Simulation summary

Task: estimate the GGA-PBE result for hexagonal ScTl3C3 (space group P63/mmc, no. 194).
Answer: lowest zone-center optical phonon frequency (negative if imaginary) -195.9 cm^-1

Task: estimate the GGA-PBE result for a sheet of Bi2Te2S (+2.4% uniaxial strain along the shortest lattice vector).
Answer: lowest zone-center optical phonon frequency (negative if imaginary) 31.90 cm^-1

Task: estimate the MACE-MPA-0 (machine-learned potential) result for tetragonal HfGeSi4Sb8 (space group I-4, no. 82).
Answer: lowest zone-center optical phonon frequency (negative if imaginary) -29.64 cm^-1

Task: estimate the DFT-LDA result for trigonal Ga3PAs2 (space group P3m1, no. 156).
Answer: lowest zone-center optical phonon frequency (negative if imaginary) 55.38 cm^-1

Task: estimate the SevenNet-0 (machine-learned potential) result for CsTlF3 (space group Pm-3m).
Answer: lowest zone-center optical phonon frequency (negative if imaginary) 47.03 cm^-1

Task: estimate the DFT-LDA result for InLiO (space group P4/mmm).
Answer: lowest zone-center optical phonon frequency (negative if imaginary) 82.35 cm^-1

Q: What does DFT-LDA give for tetragonal CuAlO2 (copper aluminum oxide) (space group P4/mmm, no. 123)?
A: The lowest zone-center optical phonon frequency (negative if imaginary) is -353.1 cm^-1.

Q: What does r²SCAN give for 2H-ScCuO2 (space group P63/mmc) (-1.2% biaxial strain in the (10-10) plane)?
A: The lowest zone-center optical phonon frequency (negative if imaginary) is 45.64 cm^-1.

Q: What does SevenNet-0 (machine-learned potential) give for alpha-titanium (space group P63/mmc, no. 194)?
A: The lowest zone-center optical phonon frequency (negative if imaginary) is 58.17 cm^-1.

Q: What does GGA-PBE give for 6H-SiC (space group P63mc)?
A: The lowest zone-center optical phonon frequency (negative if imaginary) is 140.9 cm^-1, the average ε_∞ is 7.113, the long-wavelength index of refraction (isotropic average) is 2.667 and the optical anisotropy Δn (n_e − n_o) is 0.045.
In experiments on SiC (P63mc), the electronic permittivity is 6.7 (6H, 300 K), the refractive index is 2.67 (α, 6H) and the size of the birefringence is 0.05 (6H, at 589 nm).

Q: What does MACE-MPA-0 (machine-learned potential) give for Mg2ZrSiO6 (space group R3)?
A: The lowest zone-center optical phonon frequency (negative if imaginary) is 193.3 cm^-1.

Q: What does PBE+D3(BJ) give for GaAlN2 (space group R3m)?
A: The lowest zone-center optical phonon frequency (negative if imaginary) is 182.1 cm^-1.